rhombohedral ordered Mg0.5Cd0.5S [No. 160], (11-20) surface, 4.1-Å-thick slab by HSEsol => computed band gap 3.81 eV
rhombohedral Na3AuS2 [No. 167], Ni_Au center, 1 in every 4 substituted by DFT (PBEsol) => lattice constant a 7.617 Å, lattice constant c 16.35 Å, mean distance from the doped site to its 2 nearest neighbours 2.089 Å, change in volume per atom -1.006 %
pyrite-type NiS2 [No. 205] by DFT-LDA => density of states within about 0.4 eV of the Fermi level 0.701 states/eV per atom
hexagonal Ba4Nb2O9 [No. 176], K_Ba center (site 3 of 3), 1 in every 8 substituted by DFT-LDA => computed widest gap near the Fermi level 3.849 eV, computed gap between filled and empty levels 0.000 eV
spinel CuTi2S4 [No. 227], As_S center, 6.25% As doping by DFT (PBEsol) => lattice constant a 9.904 Å, mean distance from the doped site to its 4 nearest neighbours 2.451 Å, change in volume per atom 0.927 %
beta-Sn3N4, (0001) surface, 6.9-Å-thick slab by LAK (remark: doubtful: it includes the strain energy of another functional's geometry) => surface energy 1.79 J/m2
Sb2STe2 [C2/m] by r²SCAN+D3(BJ) (remark: doubtful: it includes the strain energy of another functional's geometry) => formation energy -0.17 eV/atom
IrPdGe2 [Pmc21], (010) surface, 12.4 Å film by r2SCAN meta-GGA => work function 4.38 eV